Calculated properties

| compound | system | method | remark | result |
|---|---|---|---|---|
| Si(OEt)4 adsorbed on hydroxylated hexagonal La2O3(0001), with 10.0 OH per nm² | coverage 0.83 per nm², intact | r2SCAN+rVV10 | one of several forms of this termination; the surface is metastable, as it has a lower form | surface deformation energy 0.67 eV; E$_{def}$(adsorbate) 3.56 eV; adsorbate-surface interaction energy relative to the deformed fragments -5.83 eV; adsorption energy contribution from nonlocal vdW correlation -0.83 eV |
| HfCl$_4$ adsorbed on fluorinated monoclinic HfO$_2$(001) with 7.6 bridging F per nm² | molecularly adsorbed at 0.95 per nm² | r2SCAN+rVV10 | one of several forms of this termination; the surface is metastable, as it has a lower form | surface deformation energy 0.95 eV; E$_{def}$(adsorbate) 1.37 eV; adsorbate-surface interaction energy relative to the deformed fragments -4.86 eV; adsorption energy contribution from nonlocal vdW correlation -0.58 eV; ΔE$_{ZPE}$ on adsorption 0.03 eV; highest-frequency harmonic mode of the adsorbate 393 1/cm |
| phenylamine adsorbed on an unpassivated copper (100) surface | molecularly adsorbed at 0.99 per nm² | r2SCAN+rVV10 | - | surface deformation energy 0.12 eV; E$_{def}$(adsorbate) 0.25 eV; adsorbate-surface interaction energy relative to the deformed fragments -1.79 eV; adsorption energy contribution from nonlocal vdW correlation -0.68 eV |
| O3 adsorbed on Ru(0001), with a quarter layer of O in hcp hollows (2×2) | coverage 0.99 per nm², intact | r2SCAN+rVV10 | a lower site may have been missed; at best metastable, as a reacted form is lower in r2SCAN+rVV10 | surface deformation energy 0.13 eV; E$_{def}$(adsorbate) 1.11 eV; adsorbate-surface interaction energy relative to the deformed fragments -4.91 eV; adsorption energy contribution from nonlocal vdW correlation -0.30 eV; ΔE$_{ZPE}$ on adsorption 0.01 eV; highest-frequency harmonic mode of the adsorbate 851 1/cm |
| AsH3 adsorbed on fluorinated β-Ga2O3(010), with 2.9 terminal F and 8.7 bridging F per nm² | coverage 0.73 per nm², intact | r2SCAN+rVV10 | the surface is metastable, as it has a lower form; a bond of the surface opens | surface deformation energy 0.70 eV; E$_{def}$(adsorbate) 0.24 eV; adsorbate-surface interaction energy relative to the deformed fragments -2.16 eV; adsorption energy contribution from nonlocal vdW correlation -0.17 eV; ΔE$_{ZPE}$ on adsorption 0.11 eV; highest-frequency harmonic mode of the adsorbate 2350 1/cm |
| Sn(NMe2)4 adsorbed on chlorinated rutile TiO2(110), with 2.6 terminal Cl and 2.6 bridging Cl per nm² | molecularly adsorbed at 0.87 per nm² | r2SCAN+rVV10 | the gap nearly closes, so it's sensitive to the cell and method; a bond of the surface opens | surface deformation energy 1.36 eV; E$_{def}$(adsorbate) 0.61 eV; adsorbate-surface interaction energy relative to the deformed fragments -3.16 eV; adsorption energy contribution from nonlocal vdW correlation -0.60 eV |
| SiH$_3$(NiPr$_2$)(ads) on clean Rh(111) | molecularly adsorbed at 1.01 per nm² | r2SCAN+rVV10 | at best metastable, as a reacted form is lower in r2SCAN+rVV10 | surface deformation energy 0.01 eV; E$_{def}$(adsorbate) 0.03 eV; adsorbate-surface interaction energy relative to the deformed fragments -1.08 eV; adsorption energy contribution from nonlocal vdW correlation -0.69 eV |
| SiMe3(NEt2) adsorbed on bare TiN(100) | coverage 0.86 per nm², intact | r2SCAN+rVV10 | - | surface deformation energy 0.02 eV; E$_{def}$(adsorbate) 0.20 eV; adsorbate-surface interaction energy relative to the deformed fragments -1.19 eV; adsorption energy contribution from nonlocal vdW correlation -0.71 eV |
| AlCl3 on β-Si3N4(0001) with surface coverages of 6.0 OH/nm² and 6.0 NH/nm² | coverage 0.67 per nm², intact | r2SCAN+rVV10 | the surface is metastable, as it has a lower form; a bond of the surface opens | surface deformation energy 1.54 eV; E$_{def}$(adsorbate) 0.69 eV; adsorbate-surface interaction energy relative to the deformed fragments -4.45 eV; adsorption energy contribution from nonlocal vdW correlation -0.31 eV; ΔE$_{ZPE}$ on adsorption 0.03 eV; highest-frequency harmonic mode of the adsorbate 544 1/cm |
| ZrCl$_4$ adsorption on fluorinated bixbyite In$_2$O$_3$(111), bridging F coverage 3.4 nm⁻² | molecularly adsorbed at 0.56 per nm² | r2SCAN+rVV10 | a bond of the surface opens | surface deformation energy 2.70 eV; E$_{def}$(adsorbate) 1.93 eV; adsorbate-surface interaction energy relative to the deformed fragments -7.34 eV; adsorption energy contribution from nonlocal vdW correlation -0.58 eV; ΔE$_{ZPE}$ on adsorption 0.03 eV; highest-frequency harmonic mode of the adsorbate 512 1/cm |
| Ti(NMe2)4 adsorbed on fluorinated monoclinic ZrO2(-111), with 18.0 F per nm² | molecularly adsorbed at 0.75 per nm² | r2SCAN+rVV10 | the surface is metastable, as it has a lower form; a bond of the surface opens | surface deformation energy 1.70 eV; E$_{def}$(adsorbate) 1.27 eV; adsorbate-surface interaction energy relative to the deformed fragments -4.21 eV; adsorption energy contribution from nonlocal vdW correlation -0.86 eV |
| C$_2$H$_4$ adsorbed on H-terminated Si(110), with one H on each top Si atom | molecularly adsorbed at 0.80 per nm² | r2SCAN+rVV10 | at best metastable, as a reacted form is lower in r2SCAN+rVV10 | surface deformation energy 0.00 eV; E$_{def}$(adsorbate) 0.00 eV; adsorbate-surface interaction energy relative to the deformed fragments -0.16 eV; adsorption energy contribution from nonlocal vdW correlation -0.11 eV; ΔE$_{ZPE}$ on adsorption 0.02 eV; highest-frequency harmonic mode of the adsorbate 3219 1/cm |
| AlMe2Cl adsorbed on fluorinated wurtzite ZnO(0001), with 5.6 bridging F per nm² | molecularly adsorbed at 0.92 per nm² | r2SCAN+rVV10 | the slab has an unscreened polarization field; at best metastable, as a reacted form is lower in r2SCAN+rVV10; a bond of the surface opens | surface deformation energy 1.08 eV; E$_{def}$(adsorbate) 0.79 eV; adsorbate-surface interaction energy relative to the deformed fragments -4.43 eV; adsorption energy contribution from nonlocal vdW correlation -0.36 eV |
| WF$_6$ on a clean germanium (100) surface, p(2×2) reconstruction with asymmetric (buckled) dimers | molecularly adsorbed at 0.78 per nm² | r2SCAN+rVV10 | partly dissociated, with a bond stretched by over 18% | surface deformation energy 0.42 eV; E$_{def}$(adsorbate) 2.88 eV; adsorbate-surface interaction energy relative to the deformed fragments -4.02 eV; adsorption energy contribution from nonlocal vdW correlation -0.30 eV |
| MeCHO adsorbed on hydroxylated α-Al2O3(0001), with 15.3 bridging OH per nm² | coverage 0.73 per nm², intact | r2SCAN+rVV10 | - | surface deformation energy 0.08 eV; E$_{def}$(adsorbate) 0.01 eV; adsorbate-surface interaction energy relative to the deformed fragments -0.65 eV; adsorption energy contribution from nonlocal vdW correlation -0.21 eV |
| RuCpEt(CO)2 adsorbed on amorphous SiO2 with 2.1 OSiMe3 and 2.1 OH per nm² | molecularly adsorbed at 0.69 per nm² | r2SCAN+rVV10 | one small patch, and a learned potential made the glass; the surface is metastable, as it has a lower form | surface deformation energy 0.07 eV; E$_{def}$(adsorbate) 0.00 eV; adsorbate-surface interaction energy relative to the deformed fragments -0.87 eV; adsorption energy contribution from nonlocal vdW correlation -0.52 eV |